Computed values

PBE+D3 run on ZnGeN₂ (zinc germanium nitride) [R3m, no. 160], (112̄0) facet, 9.5 Å slab finished: CBM depth below vacuum = 5.01 eV
LDA run on tetragonal zirconium oxide, (100) facet, 16.3 Å slab finished: CBM depth below vacuum = 2.71 eV; vs experiment: ZrO2 (phase not stated): electron affinity 2.4 eV
optB86b-vdW run on ZnMgO₂ [P3m1, no. 156], (112̄0) facet, 4.9 Å slab finished: CBM depth below vacuum = 3.62 eV
PBEsol run on MgCd3S2Te2 [R3m], (11-20) surface, 8.7 Å film finished: CBM depth below vacuum = 4.07 eV
PBE run on GeSi3 [P3m1], (11-20) surface, 9.6 Å film, hydrogen-capped finished: CBM depth below vacuum = 3.29 eV
HSE06 run on MoWO₆ [Amm2, no. 38], ultrathin sheet, layer number N = 1 (remark: doubtful) finished: CBM depth below vacuum = 8.00 eV
PBE0@PBE run on alpha-quartz germanium oxide, (0001) facet, 9.6 Å slab finished: CBM depth below vacuum = 3.98 eV
rVV10 run on PbO (lead monoxide) [P4/nmm, no. 129], ultrathin sheet, 4 ML finished: CBM depth below vacuum = 2.95 eV